With GGA-PBEsol, we obtain for AlCaPt(100) (P4/nmm) (t_film = 6.3 Å) a calculated band gap of 0.00 eV. With TM, we obtain for Se at the Br position in zinc-blende lithium bromide (1/27 substitution) a total magnetization of the cell of 1 μB and a highest spin moment of any atom of 0.473 μB. With HSE, we obtain for Co substituting for Ge in ZnGeO3 (Pnma) (1 in 8) (remark: doubtful: the run may have ended in a false, metastable or unconverged electronic or spin state) a ΔE_sub of 2.76 eV. Calculations on As₃Ba₄Sb (P1) with r²SCAN yield a cell volume per atom of 35.4 Å³ per atom.